Simulation summary

HSE06@PBE predicts that the (010) surface of GaAlP2 (space group Pmc21) (20.0 Å film) has an ionisation energy of 5.87 eV. LDA gives a (110) slab of zinc-blende Si0.5Sn0.5 (H-terminated 4.3 Å slab) an ionisation energy of 4.98 eV. MS2 gives a (110) slab of TiPdSi2 (space group No. 26) (thickness t = 8.8 Å) a near-Fermi-level density of states (DOS, window half-width ≈ 0.2 eV) of 0.510 states/eV per atom. PET-OMat-S (machine-learned potential) gives a Vac_Zr^0 center in ZrW2 (space group No. 227) (W-rich limit, 24-atom supercell) a formation energy E_f of 4.94 eV. PBEsol gives an Ag_Mg center (4-fold site) in Mg2Ti3O8 (space group No. 186) (site fraction 1/4) a theoretical largest E_g near the Fermi energy of 1.497 eV and a theoretical gap between the highest occupied and lowest unoccupied levels of 0.000 eV. PBE+D3(BJ) predicts that a (010) slab of ordered In0.25Ga0.75P (space group No. 8) (thickness t = 3.9 Å) has an ionisation energy of 5.50 eV. LDA gives the (11-20) surface of Ti4InC2Sb (space group P-6m2) (4.8 Å film) a near-Fermi-level density of states (DOS, window half-width ≈ 0.2 eV) of 0.713 states/eV per atom. PBE gives a (100) slab of Mg4PdZn (space group No. 12) (thickness t = 15.1 Å) a near-Fermi-level density of states (DOS, window half-width ≈ 0.2 eV) of 0.314 states/eV per atom. PBEsol gives a (11-20) slab of ordered Ta0.5Nb0.5C (space group No. 187) (thickness t = 6.0 Å) a vacuum work function of 3.84 eV. r²SCAN predicts that a Vac_Sb^0 center (next to 1 Al and 3 In) in InGaAlSb3 (space group No. 156) (24 atoms per supercell) (remark: doubtful: the moment doesn't fit the electron count, so bands are partly filled on this k-mesh) has a net magnetic moment of the simulation cell (spin only) of 0.693 μB and a largest atomic spin magnetic moment of 0.069 μB. B3LYP predicts that cesium hexafluoroplatinate(IV) (space group No. 225) has a theoretical largest E_g near the Fermi energy of 5.218 eV and a theoretical gap between the highest occupied and lowest unoccupied levels of 5.218 eV. r²SCAN+D3(BJ) predicts that an Al_Si center in orthorhombic silicon disulfide (space group No. 72) (site fraction 1/16) has a lattice parameter a of 5.414 Å, a cell length b of 9.725 Å, a c-axis length of 5.530 Å, a ⟨d⟩ from the doped site to its 4 NNs of 2.244 Å and a change in cell volume per atom of -0.012 %.